Compound  Space group  Case  experiment  Method  Remark  Result
Sb₂Se₂Te  -  neutral Sb antisite on the Se site in a sheet, pure-element reservoirs, 35-atom supercell  -  DFT-PBEsol  -  defect formation enthalpy ΔHf 1.1 eV
MoRu (110)  Pm3̄m, no. 221  t_film = 8.8 Å  -  DFT-PBEsol  -  E_vac − EF 4.8 eV
Si₂GeC (010)  Cm, no. 8  t_film = 5.2 Å  -  DFT-PBEsol  -  E_vac − EF 4.7 eV
Zn₃Ga₂O₆  Cm, no. 8  -  -  DFT-HSE06  -  calculated band gap Eg 2.6 eV
β-Si3N4  P63/m  (0001) surface, 7.3 Å film  Si3N4 (phase not stated): mean surface energy = 1.8 J/m² (clean powder)  AM05  doubtful: it includes the strain energy of another functional's geometry  E_surf 2.9 J m-2
Bi₂Te₃  -  S substitutional on Te (6-fold site) in a sheet, substituted fraction x = 1/21  -  WC  -  calculated largest spacing between adjacent energy levels near the Fermi level 0.819 eV; calculated HOMO-LUMO energy gap ΔEHL 0.819 eV
Al₃InO₆  Pc, no. 7  -  -  SevenNet-0 (machine-learned potential)  -  average volume per atom 9 Å³/atom
SnGeO4  Cmmm  -  -  PBE0+D3(BJ)  -  calculated largest spacing between adjacent energy levels near the Fermi level 3.577 eV; calculated HOMO-LUMO energy gap ΔEHL 3.577 eV
Mg2Cd2Se3S  Cm  -  -  DFT-PBEsol  -  low-frequency dielectric constant 9
TiGeO₄ (010)  Cmmm, no. 65  t_film = 6.4 Å  -  DFT-r2SCAN  -  IP 8.2 eV
C15 MgZn₂  -  neutral interstitial H atom, supercell size: 24 atoms, chemical potential limit: Mg-rich  -  PET-MAD-S 1.6 (machine-learned potential)  -  defect formation enthalpy ΔHf 0.9 eV
HgSiN2  P3m1  -  -  PET-OMat-S (machine-learned potential)  -  enthalpy of formation 0.2 eV atom⁻¹
LaPdGa₆  P4/mmm, no. 123  neutral Pd-site vacancy, pure-element reservoirs, 32-atom supercell  -  SevenNet-l3i5 (machine-learned potential)  -  defect formation enthalpy ΔHf 1.7 eV
CoNiGeSi  Pmn21  -  -  PET-OMat-S (machine-learned potential)  -  average volume per atom 13 Å³/atom
GaAl2As2P  P3m1  neutral As-on-Al antisite (next to 3 As and 1 P), 24-atom cell  -  optB88-vdW  -  calculated HOMO-LUMO energy gap ΔEHL 0.020 eV
MgHgS₂  R3m, no. 160  neutral S-site vacancy (next to 3 Hg and 1 Mg), 28 atoms/cell  -  DFT-PBE  -  mean outward relaxation of the nearest neighbours around the defect -0.317 angstrom; maximum host-atom displacement 0.633 angstrom